Simulation summary

RPBE gives Ti at the Σ13 (320)[001] symmetric tilt grain boundary in fcc Cu (1.45 solute atoms per nm²) (remark: the same calculation in r2SCAN missed its lab check) a segregation energy at the most stable site, relative to the most stable site in bulk Cu (negative = bound) of -0.45 eV.